Simulation summary

Task: estimate the HSE06 result for orthorhombic Pd$_{3}$LiNaO$_{4}$ [Imm2, orthorhombic] (remark: doubtful: the cell and its end members may not have kept one structure).
Answer: Na$_{2}$Pd$_{3}$O$_{4}$–Li$_{2}$Pd$_{3}$O$_{4}$ mixing energy (Immm endmembers as reference) 5.223 meV per atom